First-principles data

## h-BN (P63/mmc), at 0.5 GPa
rev-vdW-DF2 results
relative volume change: -1.376 %

## MnCuZnAl (P4mm), at 4 GPa
PBE results
relative volume change: -3.140 %

## RuNiSi4 (R-3m), at 5 GPa
PBEsol results
relative volume change: -2.805 %

## W2Sn2S3Se5 (P3m1, no. 156), at 4 gigapascals
PBE+D3(BJ) results
relative volume change: -6.743 %

## ZrMoN2 (P-6m2, no. 187), at 7.5 gigapascals
PBEsol results
relative volume change: -2.320 %

## CuPt-ordered InAlP2 (R3m, no. 160), at 0.5 gigapascals
PBEsol results
relative volume change: -0.643 %

## AlB7N8 (P-6m2), at 3 GPa
r2SCAN+D3(BJ) results
relative volume change: -6.782 %

## CdInAlO4 (R3m, no. 160), at 15 gigapascals
PBE results
relative volume change: -8.178 %